| Formula | Symmetry | Theory | Enthalpy of formation [eV per atom] |
|---|---|---|---|
| orthorhombic ScNiSi3 | Cmmm, orthorhombic | DFT-r2SCAN | -0.65 |